Calculated properties

1. tetragonal La5InTe4 (I4/m, No. 87): r2SCAN+rVV10 calculated density 6.41 g cm⁻³, signed distance to the hull of all other phases (positive above) 0 meV per atom, cohesion energy 4.99 eV/atom, Fermi-level density of states 0.45 per eV per atom